{"formula": "orthorhombic CrO3Y", "case": "(100)-oriented surface", "xc": "r²SCAN", "surface energy [J/m2]": 1.8}
{"formula": "Sr3Pt4Cd7 intermetallic", "sg": "C2/m", "xc": "r²SCAN", "density [g/cm³]": 9.37, "energy above competing phases [meV/atom]": 18, "cohesive energy [eV/atom]": 3.13, "states at Fermi level [per eV per atom]": 0.41}
{"formula": "Sr4Ta6O19", "sg": "I23", "xc": "DD-r2SCANH with spin-orbit coupling", "calculated band gap [eV]": 4.8}
{"formula": "tetragonal scheelite BiO4V", "xc": "r2SCAN+rVV10", "net moment [μB/atom]": 0.0}
{"formula": "gadolinium tungsten oxide Gd2W2O9", "sg": "P2_1/c", "xc": "r2SCAN+U", "remark": "the magnetic order is undecided", "net moment [μB/atom]": 0.0}
{"formula": "cesium lithium arsenide Cs2Li2As", "sg": "R-3m", "xc": "r2SCAN, from the optical spectrum", "plasma energy of the free electrons [eV]": 1.82}
{"formula": "strontium copper oxide SrCu2O2", "sg": "I4_1/amd", "xc": "r2SCAN+rVV10", "net moment [μB/atom]": 0.0}
{"formula": "CdIn4SSb4", "sg": "R3m", "xc": "r2SCAN+rVV10", "remark": "without scattering by electrons", "lattice thermal conductivity along a at 300 K by the Boltzmann equation in r2SCAN [W/(m K)]": 5.48, "lattice thermal conductivity along b at 300 K by the Boltzmann equation in r2SCAN [W/(m K)]": 5.48, "lattice thermal conductivity along c at 300 K by the Boltzmann equation in r2SCAN [W/(m K)]": 4.87, "mean lattice thermal conductivity with one isotope of each element at 300 K by the Boltzmann equation in r2SCAN [W/(m K)]": 5.30, "lattice thermal conductivity in its best direction at 300 K by the Boltzmann equation in r2SCAN [W/(m K)]": 5.48}
{"formula": "Ag2P3", "sg": "C2/m", "case": "(010) surface", "xc": "r²SCAN", "surface energy [J/m2]": 0.7}
{"formula": "barium niobium oxide BaNb4O6", "sg": "P4/mmm", "xc": "r²SCAN", "product of λ and the phonons' mean square energy in r2SCAN, with any correction for spin-orbit coupling [meV²]": 352, "logarithmic mean energy of the phonons that couple in r2SCAN, with any correction for spin-orbit coupling [meV]": 29.5}
{"formula": "TaAu3", "sg": "P4/mmm", "xc": "r²SCAN", "shear modulus [GPa]": 41, "Young's modulus [GPa]": 114}
{"formula": "rubidium silver oxide RbAgO2", "sg": "Cmcm", "case": "temperature: 300, carriers: electrons, doping: 19", "xc": "r2SCAN's bands with HSE06's correction to the gap (without spin-orbit coupling)", "calculated band gap of the bands used [eV]": 2.75}
{"formula": "Sc2Mg2Zn intermetallic", "sg": "I4/mmm", "case": "(001)-oriented surface", "xc": "r2SCAN+rVV10", "work function [eV]": 3.4}
{"formula": "V2SiC", "sg": "P63/mmc", "case": "(20-21) surface", "xc": "r²SCAN", "surface energy [J/m2]": 2.2}
{"formula": "CrFeO6Te", "sg": "P4_2nm", "xc": "r2SCAN+U", "net moment [μB/atom]": 0.2}
{"formula": "MgCoNi intermetallic", "sg": "Amm2", "xc": "r2SCAN, with independent particles", "film's extinction coefficient k at 365 nm": 2.62, "film's refractive index n at 365 nm": 1.64}
{"formula": "lanthanum lead carbide La3PbC", "sg": "Pm-3m", "xc": "r2SCAN+rVV10", "volume [Å³/atom]": 28}
{"formula": "perovskite LaN3W", "xc": "BSE on r2SCAN", "linear dichroism of the N K edge [Mb]": 1.23, "depth of the N K edge's first peak under the conduction band by the Bethe-Salpeter equation [eV]": 0.0}
{"formula": "Er2O5S2Ti2", "sg": "I4/mmm", "xc": "Boltzmann equation in r2SCAN", "share of the lattice thermal conductivity that is tunnelling between modes at 300 K by the Boltzmann equation in r2SCAN [%]": 7.37, "ratio of the best direction's lattice thermal conductivity to the worst's at 300 K by the Boltzmann equation in r2SCAN": 2.18, "lattice thermal conductivity in its worst direction at 300 K by the Boltzmann equation in r2SCAN [W/(m K)]": 3.51, "mean width of the phonons, as a share of their frequency, in r2SCAN at 300 K [%]": 3.0, "mean lattice thermal conductivity in r2SCAN at 300 K [W/(m K)]": 6.26}
{"formula": "GeMgP2", "sg": "I-42d", "xc": "Boltzmann equation in r2SCAN", "share of the lattice thermal conductivity that is tunnelling between modes at 300 K by the Boltzmann equation in r2SCAN [%]": 0.93, "ratio of the best direction's lattice thermal conductivity to the worst's at 300 K by the Boltzmann equation in r2SCAN": 1.14, "lattice thermal conductivity in its worst direction at 300 K by the Boltzmann equation in r2SCAN [W/(m K)]": 22.58, "mean width of the phonons, as a share of their frequency, at 300 K by the Boltzmann equation in r2SCAN [%]": 0.67, "mean lattice thermal conductivity at 300 K by the Boltzmann equation in r2SCAN [W/(m K)]": 23.66, "mean lattice thermal conductivity in r2SCAN at 300 K in grains of 20 nm [W/(m K)]": 4.75}
{"formula": "scandium aluminum nitride ScAl3N4", "sg": "Amm2", "xc": "Boltzmann equation in r2SCAN", "share of the lattice thermal conductivity that is tunnelling between modes at 300 K by the Boltzmann equation in r2SCAN [%]": 0.00, "ratio of the best direction's lattice thermal conductivity to the worst's at 300 K by the Boltzmann equation in r2SCAN": 1.67, "lattice thermal conductivity in r2SCAN at 300 K in the worst direction [W/(m K)]": 70.0, "mean width of the phonons, as a share of their frequency, at 300 K by the Boltzmann equation in r2SCAN [%]": 0.30, "mean lattice thermal conductivity at 300 K by the Boltzmann equation in r2SCAN [W/(m K)]": 86.57}
{"formula": "CI2Sc2", "sg": "R-3m", "case": "(01-12)-oriented surface", "xc": "r2SCAN+rVV10", "surface energy [J/m2]": 0.3}
{"formula": "beta-NaO3V", "sg": "Pnma", "case": "temperature: 300, mass of: Na, mass: 7.0", "xc": "Boltzmann equation in r2SCAN, with Na's mass set to 7", "mean lattice thermal conductivity at 300 K by the Boltzmann equation in r2SCAN, with one element's mass changed [W/(m K)]": 2.37, "lattice thermal conductivity in its best direction at 300 K by the Boltzmann equation in r2SCAN, with one element's mass changed [W/(m K)]": 4.28, "lattice thermal conductivity in its worst direction at 300 K by the Boltzmann equation in r2SCAN, with one element's mass changed [W/(m K)]": 1.11, "ratio of the best direction's lattice thermal conductivity to the worst's at 300 K by the Boltzmann equation in r2SCAN, with one element's mass changed": 3.84, "mean lattice thermal conductivity with one isotope of each element at 300 K by the Boltzmann equation in r2SCAN, with one element's mass changed [W/(m K)]": 2.38, "mean width of the phonons, as a share of their frequency, at 300 K by the Boltzmann equation in r2SCAN, with one element's mass changed [%]": 5.56}
{"formula": "zinc manganese gallium sulfide ZnMnGa4S8", "sg": "P-4", "case": "temperature: 300", "xc": "PBEsol", "share of the heat-carrying phonons' scattering that is by four-phonon collisions at 300 K by the Boltzmann equation in PBEsol [%]": 9.0, "free path beyond which half of the heat is carried at 300 K by the Boltzmann equation in PBEsol [nm]": 125.2}
{"formula": "B3CNb3", "sg": "Cmcm", "xc": "r²SCAN", "net moment [μB/atom]": 0.0}
{"formula": "zinc-blende AlP", "sg": "F-43m", "xc": "AMSET without the carriers' screening of phonons (r2SCAN's bands fitted to HSE06's, with spin-orbit coupling)", "mobility of electrons at 600 K by AMSET [cm²/(V s)]": 111, "peak power factor with electrons at 600 K by AMSET [μW/(cm K²)]": 21.8, "Seebeck coefficient with 10¹⁹ electrons per cm³ at 600 K by AMSET [μV/K]": -338, "peak figure of merit with electrons at 600 K for an assumed lattice": 0.82, "mobility of electrons at 600 K by AMSET along the second-best axis [cm²/(V s)]": 111, "rate at which polar phonons scatter electrons in the pure crystal at 600 K [per ps]": 39.8}
{"formula": "CrIS", "sg": "Pmmn", "xc": "r2SCAN+rVV10", "remark": "the magnetic order is undecided", "net moment [μB/atom]": 1.0}
{"formula": "Cu2Se2SiTe2Zn", "sg": "C2", "xc": "Boltzmann equation in r2SCAN", "share of the lattice thermal conductivity that is tunnelling between modes in r2SCAN at 300 K [%]": 1.43, "ratio of the best direction's lattice thermal conductivity to the worst's at 300 K by the Boltzmann equation in r2SCAN": 1.17, "lattice thermal conductivity in its worst direction at 300 K by the Boltzmann equation in r2SCAN [W/(m K)]": 5.19, "mean width of the phonons, as a share of their frequency, in r2SCAN at 300 K [%]": 1.7, "mean lattice thermal conductivity at 300 K by the Boltzmann equation in r2SCAN [W/(m K)]": 5.75}
{"formula": "As4Ga4HgSe", "sg": "R3m", "xc": "HSE06", "calculated least direct gap [eV]": 0.99}
{"formula": "ZrCu2Al5", "sg": "I4/mmm", "xc": "isotropic Eliashberg theory in r2SCAN", "superconducting temperature by isotropic Eliashberg theory [K]": 0.0}
{"formula": "BaIn2Sb4", "sg": "Pnma", "case": "temperature: 900, bands: hse06, carriers: holes, doping: 19", "xc": "perturbation theory (r2SCAN)", "electronic permittivity, as AMSET was given it": 19.7}
{"formula": "Ba2V2O7", "sg": "P-1", "xc": "r²SCAN", "shear modulus [GPa]": 21, "Young's modulus [GPa]": 56}